1. full-Heusler VRu$_{2}$Ge: r2SCAN net moment 0.25 μB per atom
2. caesium ruthenate (space group No. 62): r2SCAN net moment 0.00 μB per atom
3. TiCuBi$_{2}$O$_{6}$ (space group No. 14): r2SCAN net moment 0.00 μB per atom
4. MnCu$_{3}$Ac$_{4}$O$_{12}$ (space group No. 229): r2SCAN+U net moment 0.00 μB per atom
5. Y3MnGaS7 (space group P63): r2SCAN net moment 0.00 μB per atom
6. CrPd8Au2 (space group C2/m): r2SCAN net moment 0.24 μB per atom
7. BiCuHf (space group No. 51): r2SCAN+rVV10 net moment 0.00 μB per atom
8. Cu$_{2}$Y$_{2}$O$_{5}$ (space group No. 33): r2SCAN net moment 0.00 μB per atom
9. Sr2CeTaO6 (space group P21/c): r2SCAN+U net moment 0.10 μB per atom
10. CuGdCaTe$_{3}$ (space group No. 63): r2SCAN+rVV10 net moment 0.00 μB per atom
11. Nb5O9 (space group P-1): r2SCAN net moment 0.07 μB per atom
12. CuVNb$_{6}$ (space group No. 139): r2SCAN net moment 0.00 μB per atom
13. ReNaH$_{2}$Cl$_{8}$ (space group No. 2): r2SCAN+rVV10 net moment 0.00 μB per atom
14. AgCu2PdF8 (space group C2/m): r2SCAN net moment 0.08 μB per atom
15. MnAuZn (space group I4mm): r2SCAN net moment 1.46 μB per atom
16. C$_{2}$H$_{2}$Cl$_{2}$Cu$_{2}$N$_{3}$ (space group No. 52): r2SCAN+rVV10 net moment 0.09 μB per atom